Simulation summary

r2SCAN+SOC run on TaWN2 (Pmm2), Bi substituting for Ta (site 2 of 2), 1 in 6 (remark: doubtful: it includes the strain energy of another functional's geometry) finished: substitution energy = 6.7 eV
PBE run on K5Cl3Br2 (Immm), (100) surface, 4.5 Å film finished: calculated band gap = 4.9 eV
SevenNet-l3i5 (machine-learned potential) run on magnesium tin zinc oxide (Mg2SnZnO4) (Cmmm) finished: bulk modulus = 139 GPa
PBEsol run on cubic TiSrO3, neutral oxygen vacancy, 35-atom simulation cell finished: mean outward shift of the defect site's first shell of neighbours = 0.148 Å, largest shift of a host atom = 0.271 Å
PBE+D3(BJ) run on HfSSe (C2/m), 2D sheet, 2L finished: hole mass (harmonic mean over directions) = 0.180 m_e
WC run on indium gallium arsenide (InGa2As3) (Imm2), (010)-oriented surface, 6.2 Å thin film (remark: doubtful: it includes the strain energy of another functional's geometry) finished: surface energy = 0.7 J/m²
rev-vdW-DF2 run on ordered In0.5Ga0.5S (R3m), 2D sheet, number of layers: 1 finished: mean electron mass = 0.22 electron masses
r2SCAN run on AlIn3P3Sb (Pmm2) finished: volume = 26 Å³ per atom